Computed values

Q: What does HSE06 give for an extra hydrogen atom in an interstitial position near the SiO2/SiC(1-100) boundary (4H polytype) (z = 1.7 Å into a-SiO2 (z = 0 at interface 1), nearest bonded atoms 1 O at q = +1 and 1 O at q = -1) (remark: one site in one model)?
A: The net spin moment (charge state +1) is 0.00 μB, the length of the H atom's shortest bond, to O (charge state +1) is 0.999 Å and the intrinsic atomic orbital (IAO) charge of the H atom (charge state +1) is 0.40 e.

Q: What does HSE06 give for gallium occupying an arsenic lattice site near the interface of Al2O3 on As-terminated GaAs(001) (6.5 Å into the GaAs from interface 2, the lower As-terminated (001) face of GaAs against Al2O3, at a site bonded to 4 Ga) (remark: one site in one model)?
A: The net spin moment (charge state -1) is 1 μB, the length of the Ga atom's shortest bond, to Ga (charge state -1) is 2.391 Å, the intrinsic atomic orbital (IAO) charge of the Ga atom (charge state -1) is -0.27 e and the largest Hirshfeld spin of one atom, on Ga (charge state -1) is 0.22 μB.

Task: estimate the HSE06 result for an interfacial N dangling bond backed by two Si and one Ga, with F added, in Si3N4 on the polar faces of Al0.25Ga0.75N (within amorphous Si3N4, 1.1 Å from interface 1 (Al0.25Ga0.75N (0001), metal face, against Si3N4)) (remark: one site in one model; the passivant doesn't stay bonded at the defect; the defect moves or rebonds away from this site).
Answer: net spin moment (charge state -2) 0.00 μB, length of the F atom's shortest bond, to Al (charge state -2) 1.846 Å and intrinsic atomic orbital (IAO) charge of the F atom (charge state -2) -0.49 e

Q: What does RPBE-D3(0) on r²SCAN+rVV10 geometries give for atomic helium (one atom) on freestanding 1L 1H-MoTe2 with one vacancy in the top Te sublayer (at the penetration transition state)?
A: The net spin moment is 0.00 μB, the size of the largest atomic moment that opposes the main one (in its PAW sphere) is 0.68 μB and the size of the largest atomic moment (in its PAW sphere) is 0.69 μB.

Task: estimate the HSE06 result for the V_P-H complex near the interface of coherently strained In0.5Ga0.5As on InP(001) (located in InP, interface 1 at a distance of 2.3 Å) (remark: one site in one model).
Answer: net spin moment (charge state +1) 1 μB, length of the H atom's shortest bond, to In (charge state +1) 1.953 Å, intrinsic atomic orbital (IAO) charge of the H atom (charge state +1) -0.16 e and largest Hirshfeld spin of one atom, on In (charge state +1) 0.39 μB

Q: What does HSE06 give for interstitial C near the interface of Al2O3 on 4H-SiC(0001) (3.6 Å into the 4H-SiC from interface 2, the C face, (000-1), of 4H-SiC against Al2O3, bonded to 1 C + 3 Si at charge +2, bonded to 1 C + 3 Si at charge -2) (remark: one site in one model)?
A: The net spin moment (charge state -2) is 0.00 μB, the length of the C atom's shortest bond, to C (charge state -2) is 1.511 Å and the intrinsic atomic orbital (IAO) charge of the C atom (charge state -2) is -0.86 e.

Q: What does HSE06 give for V_N + F near the Al2O3/Al0.25Ga0.75N(0001) interface (depth 4.0 Å in the Al0.25Ga0.75N, Ga-polar (0001) face against Al2O3, interface 1) (remark: one site in one model)?
A: The net spin moment (charge state +1) is 1 μB, the length of the F atom's shortest bond, to Al (charge state +1) is 1.835 Å, the intrinsic atomic orbital (IAO) charge of the F atom (charge state +1) is -0.47 e and the largest Hirshfeld spin of one atom, on Ga (charge state +1) is 0.24 μB.

Task: estimate the HSE06 result for interstitial O near the SiO2/Si(111) interface (0.5 Å into the Si from interface 2, bonded to 2 Si at charge 0) (remark: one site in one model).
Answer: net spin moment (charge state 0) 0.00 μB, length of the O atom's shortest bond, to Si (charge state 0) 1.608 Å and intrinsic atomic orbital (IAO) charge of the O atom (charge state 0) -0.90 e

Task: estimate the HSE06 result for a near-interface H_i at the GaN(1-100)/SiO2 interface (amorphous SiO2 layer, 3.3 Å away from interface 1, bonded to 1 oxygen when the charge is +1 and to 1 silicon when it is -1) (remark: one site in one model; its depth differs with its charge).
Answer: net spin moment (charge state +1) 0.00 μB, length of the H atom's shortest bond, to O (charge state +1) 0.990 Å and intrinsic atomic orbital (IAO) charge of the H atom (charge state +1) 0.42 e

Q: What does HSE06 give for V_O with added N near the a-SiO2/a-InGaZnO4 interface (model 2) (0.5 Å deep in a-InGaZnO4, measured from interface 2) (remark: one site in one model)?
A: The net spin moment (charge state +4) is 1 μB, the length of the N atom's shortest bond, to O (charge state +4) is 1.264 Å, the intrinsic atomic orbital (IAO) charge of the N atom (charge state +4) is -0.02 e and the largest Hirshfeld spin of one atom, on N (charge state +4) is 0.51 μB.

Task: estimate the HSE06 result for oxygen at an interstitial site near the junction of orthorhombic-phase Hf0.5Zr0.5O2(100) and amorphous SiO2 (z = 4.4 Å into a-SiO2 (z = 0 at interface 1), nearest bonded atoms 2 Si at q = 0 and 2 Si at q = -2) (remark: one site in one model; the defect moves or rebonds away from this site).
Answer: net spin moment (charge state 0) 0.00 μB, length of the O atom's shortest bond, to Si (charge state 0) 1.617 Å and intrinsic atomic orbital (IAO) charge of the O atom (charge state 0) -0.92 e

Q: What does HSE06 give for a near-interface V_Ga for SiO2 on polar-face Al0.25Ga0.75N (0.8 Å into the Al0.25Ga0.75N from interface 1, the metal face, (0001), of Al0.25Ga0.75N against SiO2, at a site bonded to 3 N + 1 O) (remark: one site in one model)?
A: The net spin moment (charge state +1) is 2 μB, the shortest distance across the vacancy, N-N (charge state +1) is 1.26 Å and the largest Hirshfeld spin of one atom, on N (charge state +1) is 0.98 μB.

Q: What does HSE06 give for a Ga dangling bond (backed by two As and one O) with Ge in place of the Ga near the interface of Al2O3 on cation-terminated In0.5Ga0.5As(001) (0.3 Å inside In0.5Ga0.5As from interface 2, where its bottom cation-terminated (001) surface meets Al2O3) (remark: one site in one model; the defect moves or rebonds away from this site)?
A: The net spin moment (charge state -2) is 0.00 μB, the length of the Ge atom's shortest bond, to As (charge state -2) is 2.556 Å and the intrinsic atomic orbital (IAO) charge of the Ge atom (charge state -2) is 0.01 e.

Task: estimate the HSE06 result for an O vacancy near the interface of Hf0.5Zr0.5O2/SiO2 on Si(001) (4.6 Å into the amorphous Hf0.5Zr0.5O2 from interface 2, the first interface of SiO2 with Hf0.5Zr0.5O2, at a site bonded to 2 Hf + 1 Zr) (remark: one site in one model).
Answer: net spin moment (charge state +1) 1 μB, shortest distance across the vacancy, Hf-Hf (charge state +1) 3.81 Å and largest Hirshfeld spin of one atom, on Zr (charge state +1) 0.45 μB

Q: What does HSE06+D3(BJ) give for interstitial O near the interface of amorphous HfO2 on monolayer WS2 (0.1 Å into the monolayer WS2 from interface 1, bonded to 1 S at charge 0, bonded to 1 H + 1 Hf at charge -2) (remark: one site in one model; the defect moves or rebonds away from this site)?
A: The net spin moment (charge state -2) is 0.00 μB, the length of the O atom's shortest bond, to H (charge state -2) is 0.994 Å and the intrinsic atomic orbital (IAO) charge of the O atom (charge state -2) is -0.83 e.

Task: estimate the HSE06 result for an O vacancy with added OH near the interface of SiO2 on Si0.75Ge0.25(001) strained to Si (located in Si0.75Ge0.25, interface 1 at a distance of 0.3 Å) (remark: one site in one model).
Answer: net spin moment (charge state +1) 0.00 μB

Task: estimate the HSE06 result for an As vacancy near the interface of HfO2 on Ga-terminated GaAs(001) (7.6 Å into the GaAs from interface 1, the upper cation-terminated (001) face of GaAs against HfO2, at a site bonded to 4 Ga) (remark: one site in one model).
Answer: net spin moment (charge state 0) 1 μB, shortest distance across the vacancy, Ga-Ga (charge state 0) 2.79 Å and largest Hirshfeld spin of one atom, on Ga (charge state 0) 0.33 μB

Q: What does HSE06 give for an O vacancy near the interface of amorphous La2O3 on amorphous HfO2 (0.5 Å into the amorphous HfO2 from interface 1, at a site bonded to 2 Hf + 2 La) (remark: one site in one model)?
A: The net spin moment (charge state 0) is 0.00 μB and the shortest distance across the vacancy, Hf-Hf (charge state 0) is 3.34 Å.

Q: What does HSE06 give for C on O's site with added H near the interface of amorphous Al2O3 on β-Ga2O3(-201) (3.4 Å from interface 1 on the β-Ga2O3 side) (remark: one site in one model; the passivant doesn't stay bonded at the defect)?
A: The net spin moment (charge state +5) is 0.00 μB.

Task: estimate the HSE06 result for a missing nitrogen atom with 2 added hydrogen atoms near the GaN(0001)/Al2O3 interface (depth 0.9 Å in the GaN, N-polar (000-1) face against Al2O3, interface 2) (remark: one site in one model).
Answer: net spin moment (charge state +3) 0.00 μB

Q: What does HSE06 give for an O vacancy near the interface of orthorhombic Hf0.5Zr0.5O2(100) on amorphous Al2O3 (site 3.3 Å inside orthorhombic Hf0.5Zr0.5O2, counted from interface 1, coordinated to 1 Hf and 2 Zr) (remark: one site in one model)?
A: The net spin moment (charge state +2) is 0.00 μB and the shortest distance across the vacancy, Hf-Zr (charge state +2) is 3.89 Å.

Task: estimate the HSE06 result for a dangling bond on a Si atom back-bonded to three Si atoms, with Cl added, near the interface between HfSiO4 and Si(001) (0.6 Å inside the Si from interface 2, where its bottom (001) surface meets HfSiO4) (remark: one site in one model).
Answer: net spin moment (charge state 0) 0.00 μB, length of the Cl atom's shortest bond, to Si (charge state 0) 2.071 Å and intrinsic atomic orbital (IAO) charge of the Cl atom (charge state 0) -0.28 e

Task: estimate the HSE06 result for a near-interface Ge dangling bond backed by three Ge, GeO2 on Ge(111) (located in Ge, interface 2 at a distance of 0.8 Å) (remark: one site in one model).
Answer: net spin moment (charge state +1) 0.00 μB, length of the Ge atom's shortest bond, to Ge (charge state +1) 2.409 Å and intrinsic atomic orbital (IAO) charge of the Ge atom (charge state +1) 0.30 e

Task: estimate the HSE06 result for a P-site vacancy with F added, near the interface of Al2O3 on InP(001) terminated by In (2.0 Å beneath interface 1 in InP, upper cation-terminated (001) InP–Al2O3 interface) (remark: one site in one model).
Answer: net spin moment (charge state +2) 0.00 μB, length of the F atom's shortest bond, to In (charge state +2) 2.211 Å and intrinsic atomic orbital (IAO) charge of the F atom (charge state +2) -0.56 e